First-principles data

Crystal & Space group & Case & Theory & Remark & Result \\
\hline
germanium-IV & - & - & GFN1-xTB (tight binding) & - & density of states within about 0.4 eV of the Fermi level 0.256 states/eV per atom \\
HfTi$_{2}$NbN$_{4}$ & P3m1 & Zr substitutional on Ti (ZrTi) (site 1 of 2), 1 in 8 & PBEsol & - & density of states within about 0.4 eV of the Fermi level 0.390 states/eV per atom \\
Pd$_{2}$Ga$_{9}$Pb & P4/m & far pair & RPBE & - & density of states within about 0.4 eV of the Fermi level 0.297 states/eV per atom \\
TaW3S7Se & P3m1 & neutral S-on-W antisite (site 1 of 3), 36-atom cell & PBE+D3(BJ) & - & density of states within about 0.4 eV of the Fermi level 0.267 states/eV per atom \\
Hf$_{2}$SSe$_{2}$Te & P3m1 & under +1.2% of biaxial strain in the (0001) plane (on the ordered crystal's own axes) & LDA & - & density of states within about 0.4 eV of the Fermi level 0.180 states/eV per atom \\
ordered Ge$_{0.25}$Sn$_{0.75}$ & P2/m & - & LDA & - & density of states within about 0.4 eV of the Fermi level 0.128 states/eV per atom \\
GaAlNSb & P222$_{1}$ & - & PBEsol & - & density of states within about 0.4 eV of the Fermi level 0.394 states/eV per atom; highest zone-centre vibration of the computed cell 639.0 cm⁻¹ \\
Si$_{7}$C$_{3}$Ge$_{4}$ & R3m & - & PBE+D3 & - & density of states within about 0.4 eV of the Fermi level 0.105 states/eV per atom \\
SnSi$_{4}$C$_{3}$Ge$_{2}$ & Cm & B substitutional on C (BC) (site 1 of 3), 11.1% B & r²SCAN & - & density of states within about 0.4 eV of the Fermi level 0.159 states/eV per atom \\
TiW$_{2}$HfSi$_{4}$ & Pmm2 & Ge substitutional on Si (GeSi) (next to 2 Hf, 6 Si, 1 Ti and 3 W), 6.25% Ge & LDA & doubtful: the cells may differ in a second way, such as a distortion that only some of them made, so their differences needn't come from the stated change & density of states within about 0.4 eV of the Fermi level 0.498 states/eV per atom \\
CsCl-type AuZn & - & In substitutional on Au (InAu), 12.5% In & PBE & - & density of states within about 0.4 eV of the Fermi level 0.260 states/eV per atom \\
HfWCo$_{2}$Si$_{2}$ & Pmc2$_{1}$ & - & PBE & - & density of states within about 0.4 eV of the Fermi level 0.518 states/eV per atom \\
Ti$_{6}$Ni$_{7}$Ga$_{16}$ & Fm$\bar{3}$m & neutral Ni monovacancy (VNi) (site 1 of 2), 29-atom cell & PBEsol & - & density of states within about 0.4 eV of the Fermi level 0.499 states/eV per atom \\
pyrite-type NiS2 & Pa-3 & - & r²SCAN & - & density of states within about 0.4 eV of the Fermi level 0.718 states/eV per atom \\
TaNbSi2C4 & P-42m & - & PBE & - & density of states within about 0.4 eV of the Fermi level 0.543 states/eV per atom \\
YAu4Ag & F-43m & In substituting for Au, 1 in 16 & LDA & - & density of states within about 0.4 eV of the Fermi level 0.450 states/eV per atom \\
TiZrCN & R3m & neutral Ti vacancy, 28-atom cell & LDA & - & density of states within about 0.4 eV of the Fermi level 0.218 states/eV per atom \\
TaNbN & P31m & - & LDA & - & density of states within about 0.4 eV of the Fermi level 0.413 states/eV per atom \\
InGa2PSb2 & P3m1 & Sn substituting for Sb (next to 3 Ga and 1 In), 1 in 8 & LDA & - & density of states within about 0.4 eV of the Fermi level 0.167 states/eV per atom \\
orthorhombic platinum monosilicide & Pnma & neutral antisite Si on the Pt sublattice (SiPt), 32-atom cell & LDA & - & density of states within about 0.4 eV of the Fermi level 0.295 states/eV per atom \\
Zn2Al3 & C2/m & Hg substituting for Zn, 1 in 14 & PBEsol & - & density of states within about 0.4 eV of the Fermi level 0.348 states/eV per atom \\
VW$_{2}$NbS$_{8}$ & Pmm2 & As substitutional on S (As$_{S}$) (next to 2 Nb and 1 W), 12.5% As & revTPSS & doubtful: the average over energy may be far from the value at the Fermi level itself, and can even change the other way & density of states within about 0.4 eV of the Fermi level 0.481 states/eV per atom \\
TiRuO$_{4}$ & P$\bar{4}$2$_{1}$m & - & r²SCAN & - & density of states within about 0.4 eV of the Fermi level 0.477 states/eV per atom \\
ordered W$_{0.5}$Mo$_{0.5}$N & Pmm2 & neutral N monovacancy (VN) (next to 2 Mo and 4 W), 32-atom cell & r²SCAN & - & density of states within about 0.4 eV of the Fermi level 0.453 states/eV per atom \\